Calculations on a bilayer of α-In2Se3 (fourfold side up) on α-In2Se3 (fourfold side down) midway between AbBcA BaCcB and AbBcA CbAaC stacking (at -2% biaxial strain, sites lettered from the bottom, anions in capitals) with rev-vdW-DF2 (remark: not checked against measurements; a layer's own planes slip at some shifts, so it may keep its form only by symmetry; sensitive to the choice of valence shells) yield an energy relative to AbBcA BaCcB stacking of 20.85 meV per unit cell and an interlayer spacing between the facing atomic planes of 3.119 Å.